Computed values

| crystal | symmetry | system | method | remark | result | measured |
|---|---|---|---|---|---|---|
| trigonal CaThI₆ | P3̄1c, trigonal | - | r2SCAN+rVV10 | - | E_f -1.52 eV/atom | - |
| tetragonal Mo₂MnB₂(201) surface | P4/mbm, tetragonal | - | r²SCAN | - | surface energy γ 3.01 J m-2 | - |
| YIn3Se6 | R3 | - | a photovoltaic cell's simulation (drift-diffusion, with HSE06's gap and AMSET on r2SCAN's bands) | - | monochromatic cell efficiency η at 638 nm 23.0 %; PV cell fill factor under monochromatic laser light at 638 nm 76 %; short-circuit responsivity under a 638 nm laser 485 mA/W; open-circuit voltage (VOC) at a laser wavelength of 638 nm 0.62 V | - |
| tetragonal HfNi₂Al₅(101) surface | I4/mmm, tetragonal | no spin | r²SCAN | - | work function φ 4.50 eV | - |
| orthorhombic Ca₅Ga₂N₄ | Cmce, orthorhombic | - | r²SCAN | the magnetic order is undecided | maximum atomic magnetic moment μ_max 0.04 μB; magnetization 0.04 T; Fermi-level spin polarization magnitude 69 % | - |
| orthorhombic Hf₃Fe₂Si₃ | Cmcm, orthorhombic | - | r²SCAN | - | maximum atomic magnetic moment μ_max 1.86 μB; magnetization 0.00 T; Fermi-level spin polarization magnitude 0.00 %; ferromagnetic stabilization energy relative to the lowest competing magnetic order -17 meV per magnetic atom | - |
| monoclinic tetraphosphorus hexasulfide (P₄S₆) | P2₁/m, monoclinic | - | r2SCAN+D4 | - | E_f -0.20 eV/atom | P2S3 (phase not stated): formation enthalpy = -19.2 kcal/mol (relative to white phosphorus) |
| CAsON2S2F5 | P21/c | - | r2SCAN+rVV10 | - | shear modulus μ 7 GPa; Young's modulus 18 GPa | - |
| trigonal barium antimonate (BaSb₂O₆) | P3̄1m, trigonal | - | diffusion Monte Carlo on cohesion (with LDA's fixed nodes) | - | DMC cohesive energy 4.79 eV/atom | - |
| YCoSn | Pnma | - | r²SCAN | - | shear modulus μ 51 GPa; Young's modulus 125 GPa | - |
| trigonal HfNb₂C₃ | P3̄m1, trigonal | - | r²SCAN | - | shear strain at peak stress 20 %; ideal shear strength on the (001) plane along the a axis 32.32 GPa | - |
| Co3Ga2 | P4/mmm | (110) surface | r²SCAN | - | work function φ 4.84 eV | - |